Task: estimate the binary-encounter-Bethe (BEB) theory on Hartree-Fock orbitals with an ωB97M-V threshold result for gaseous RuOCl3 (name: trichlorooxoruthenium) (remark: not checked against measurements; Hartree-Fock's electronic state may differ from DFT's).
Answer: electron-impact ionization rate coefficient (Maxwellian electrons, kT = 2 eV) 1.7e-16 m³/s, electron-impact ionization rate coefficient (Maxwellian electrons, kT = 3 eV) 1.8e-15 m³/s, electron-impact ionization rate coefficient (Maxwellian electrons, kT = 5 eV) 1.4e-14 m³/s and electron-impact ionization rate coefficient (Maxwellian electrons, kT = 10 eV) 8.4e-14 m³/s

Q: What does binary-encounter-Bethe (BEB) theory on Hartree-Fock orbitals with an ωB97M-V threshold give for gaseous Al(NH2)2 (name: diamidoaluminium) (remark: not checked against measurements)?
A: The electron-impact ionization rate coefficient (Maxwellian electrons, kT = 2 eV) is 6.2e-16 m³/s, the electron-impact ionization rate coefficient (Maxwellian electrons, kT = 3 eV) is 3.4e-15 m³/s, the electron-impact ionization rate coefficient (Maxwellian electrons, kT = 5 eV) is 1.6e-14 m³/s and the electron-impact ionization rate coefficient (Maxwellian electrons, kT = 10 eV) is 6.9e-14 m³/s.